First-principles data

r2SCAN meta-GGA gives V₂InC (P6₃/mmc) a calculated density of 7.156 g/cc, an average nearest-neighbor distance ⟨dNN⟩ of 2.250 Å, an a-axis lattice constant of 3.009 Å, a unit cell dimension c of 13.54 Å and an average distance d_avg from In to the 12 nearest atoms of 2.958 Å.
MS2 predicts that PdNiIn2Bi (P3m1) has a theoretical VBM–CBM gap of 0.00 eV.
rev-vdW-DF2 gives TiPt₂S₆ (R3̄) a reciprocal of the direction-averaged inverse hole effective mass of 0.902 mₑ.
HSE06 hybrid DFT predicts that fluorite-type CuAl₂ has a theoretical VBM–CBM gap of 0.00 eV. When CuAl2 (CuAl2 type, I4/mcm) is measured, the band gap is 0 eV (a metal, no gap).
r2SCAN meta-GGA predicts that Mg₂YAg (F4̄3m) has a cell volume per atom of 22.2 Å3/atom.
r2SCAN meta-GGA predicts that EuCaMgPAs (Cmc2₁) has a net magnetization of 1.40 μB/atom.
DFT (PBEsol) predicts that Ti₂Cr (I4/mmm) has an electronic density of states near the Fermi level (within about 0.4 eV) of 1.639 states/eV per atom.
r2SCAN meta-GGA predicts that Co₂ZrSiGe (Cmme) ((2,2) superlattice) has a formation energy from the elements of -0.60 eV per atom.
EAM (force field) predicts that WCo₄Cu (F4̄3m) has a cell volume per atom of 12.3 Å3/atom.
DFT (PBEsol) predicts that Li₂LaBiSe₄ (P2/m) has an electron band mass of 0.34 mₑ.
SevenNet-l3i5 (machine-learned potential) gives ZnCoPd₆ (P6̄m2) ((1,1) superlattice) a cell volume per atom of 14.8 Å3/atom.
rVV10 gives ZnCdC₂N₄ (P3̄m1) ((3,3) superlattice) a G_VRH of 22.37 GPa, a modulus of elasticity (Hill average) of 62.44 GPa, a Voigt-Reuss-Hill Poisson ratio ν_VRH of 0.396, a longitudinal wave speed cL in a polycrystal of 5.454 km/s, a transverse acoustic velocity vT in polycrystalline form of 2.268 km/s and an elastic Debye temperature θD of 330.9 K.